{"formula": "ZnAl2SiO6", "sg": "P-3m1", "case": "at 3 GPa", "xc": "HSE06@PBE", "theoretical band gap [eV]": 2.71}
{"formula": "lutetium niobate", "sg": "P-4m2", "case": "at 20 GPa", "xc": "hybrid DFT (HSE06)", "theoretical band gap [eV]": 2.82}
{"formula": "SnZnO2", "sg": "P4/nmm", "xc": "DFT-PBE", "theoretical band gap [eV]": 1.31}
{"formula": "ordered PtSe0.5Te1.5", "sg": "C2/m", "xc": "rev-vdW-DF2", "theoretical band gap [eV]": 0.00}